Crystal	Space group	System	Method	Energy relative to the R32 phase [meV/atom]
zinc metastannate (ZnSnO3)	R32	input structure: R3, No. 146	SevenNet-l3i5 (machine-learned potential)	0.000